{"compound": "(111) SiO₂ surface", "space_group": "I-43m", "system": "top layer half a plane of O, then Si₂O, from the bulk band edges", "experiment": "SiO2 (amorphous): electron affinity 0.9 eV (298 K)", "method": "DFT-HSE06", "electron affinity [eV]": 2.98}
{"compound": "(001) Na₂Ni(SO₄)₂·4H₂O surface", "space_group": "P2₁/c", "system": "top layer O, then H, from the bulk band edges", "method": "DFT-HSE06", "electron affinity [eV]": 1.94}
{"compound": "(110) PtSnTe surface", "space_group": "P2₁3", "system": "top layer half a plane of Sn, then Pt₂SnTe, from the bulk band edges", "method": "DFT-HSE06", "electron affinity [eV]": 4.42}
{"compound": "(110) PNF₂ surface", "space_group": "Cmc2₁", "system": "top layer F, then F and P, from the bulk band edges", "method": "r²SCAN+rVV10", "electron affinity [eV]": 1.39}
{"compound": "(10-10) SrBPO₅ surface", "space_group": "P3₁21", "system": "top layer O (out of SrPO), then O, SrP (out of SrPO) and O, from the bulk band edges", "method": "DFT-HSE06", "electron affinity [eV]": 0.82}
{"compound": "(110) Ta₂Pt₃S₈ surface", "space_group": "Pbam", "system": "top layer Pt, then S, S and Ta, from the bulk band edges", "method": "DFT-HSE06", "electron affinity [eV]": 4.61}
{"compound": "(102) juangodoyite Na₂Cu(CO₃)₂ surface", "system": "top layer NaO, then O, from the bulk band edges", "method": "DFT-r2SCAN", "electron affinity [eV]": 4.50}
{"compound": "(001) Ca₂ZrSi₄O₁₂ surface", "space_group": "P2₁/m", "system": "top layer O, then 2 O, from the bulk band edges", "method": "DFT-HSE06", "electron affinity [eV]": 1.13}
{"compound": "Ag6VF12", "space_group": "R-3", "system": "(11-20) surface, ending in Ag over F and AgF, from the bulk band edges", "method": "DFT-r2SCAN", "electron affinity [eV]": 6.13}
{"compound": "(101) FePdTeO₆ surface", "space_group": "P4₂nm", "system": "top layer FeO, then O, from the bulk band edges", "method": "DFT-r2SCAN", "electron affinity [eV]": 5.42}
{"compound": "(100) CuAu-ordered GaAlN₂ surface", "space_group": "P-4m2", "system": "top layer GaN, then AlN, from the bulk band edges", "method": "DFT-HSE06", "electron affinity [eV]": 2.62}
{"compound": "Cu2In2SeS3", "space_group": "C2", "system": "(110) surface, ending in S over In, from the bulk band edges", "method": "DFT-r2SCAN", "electron affinity [eV]": 5.01}
{"compound": "Zn4P6N12Te", "space_group": "I-43m", "system": "(211) surface, ending in half a plane of N over N, from the bulk band edges", "method": "DFT-r2SCAN", "electron affinity [eV]": 1.85}
{"compound": "CuAlS2", "space_group": "P-4m2", "system": "(001) surface, ending in half a plane of Cu over S, from the bulk band edges", "method": "DFT-r2SCAN", "electron affinity [eV]": 2.81}
{"compound": "Mg3Ta2O8", "space_group": "C2/c", "system": "(010) surface, ending in 2 Mg over 2 O, from the bulk band edges", "method": "DFT-r2SCAN", "electron affinity [eV]": 2.10}
{"compound": "(110) MgBeSn₂P₄ surface", "space_group": "I-4", "system": "top layer P, then MgSn, from the bulk band edges", "method": "DFT-HSE06", "electron affinity [eV]": 3.56}
{"compound": "(010) NaCa₂IO₆ surface", "space_group": "P2₁/c", "system": "top layer O, then O, from the bulk band edges", "method": "DFT-r2SCAN", "electron affinity [eV]": 3.34}
{"compound": "(111) BaBi₂O₆ surface", "space_group": "Fddd", "system": "top layer O, then O, Ba and O, from the bulk band edges", "method": "DFT-r2SCAN", "electron affinity [eV]": 5.32}
{"compound": "(001) trirutile CoSb₂O₆ surface", "system": "top layer CoO₂, then SbO₂, from the bulk band edges", "method": "r²SCAN+U", "electron affinity [eV]": 5.33}
{"compound": "CuMnO2", "space_group": "C2/m", "system": "(100) surface, ending in O over CuMn, from the bulk band edges", "method": "DFT-HSE06", "electron affinity [eV]": 3.83}
{"compound": "(011) Na₂S₂O₆·2H₂O surface", "space_group": "Pnma", "system": "top layer O, then O and Na, from the bulk band edges", "method": "DFT-HSE06", "electron affinity [eV]": 1.03}
{"compound": "(110) LaMoO₄F surface", "space_group": "C2/m", "system": "top layer half a plane of O, then half a plane of O and Mo, from the bulk band edges", "method": "DFT-r2SCAN", "electron affinity [eV]": 4.43}
{"compound": "CaCuCrS3", "space_group": "P21/m", "system": "(001) surface, ending in S over S and Cr, from the bulk band edges", "method": "DFT-r2SCAN", "electron affinity [eV]": 4.44}
{"compound": "(0001) delafossite LuAgO₂ surface", "system": "top layer half a plane of Ag, then O, from the bulk band edges", "method": "DFT-HSE06", "electron affinity [eV]": 1.14}
{"compound": "(101) cristobalite-like GeSe₂ surface", "space_group": "I-42d", "system": "top layer half a plane of Se, then Se and Ge, from the bulk band edges", "method": "DFT-HSE06", "electron affinity [eV]": 3.92}
{"compound": "(110) ZnGeAsP surface", "space_group": "Cc", "system": "top layer half a plane of As, then Zn, As and Ge, from the bulk band edges", "method": "DFT-HSE06", "electron affinity [eV]": 3.12}
{"compound": "(170) ZrS₃ surface", "space_group": "Cmcm", "system": "top layer S, then S, S, Zr, S and Zr, from the bulk band edges", "method": "DFT-HSE06", "electron affinity [eV]": 4.59}
{"compound": "(11-1) monoclinic PrSc₃(BO₃)₄ surface", "system": "top layer O, then 2 O, from the bulk band edges", "method": "DFT-HSE06", "remark": "4f levels left out", "electron affinity [eV]": 1.37}
{"compound": "(101) C₈HN₄O₂Rb surface", "space_group": "P2₁/c", "system": "top layer OH (out of C₃OH), then CN (out of CN₂), half a plane of Rb₂C₈O₂N₂, N (out of CN₂), 3 C (out of C₃OH) and N, from the bulk band edges", "method": "r²SCAN+rVV10", "electron affinity [eV]": 4.07}
{"compound": "Ga2TeSe4", "space_group": "I4/m", "system": "(101) surface, ending in Se over Ga, from the bulk band edges", "method": "r²SCAN+rVV10", "electron affinity [eV]": 4.06}
{"compound": "Y2S3", "space_group": "Pnma", "system": "(101) surface, ending in S over S and YS, from the bulk band edges", "method": "DFT-r2SCAN", "electron affinity [eV]": 5.19}
{"compound": "(001) perovskite YScO₃ surface", "system": "top layer 2 O, then O, from the bulk band edges", "method": "DFT-r2SCAN", "electron affinity [eV]": 1.04}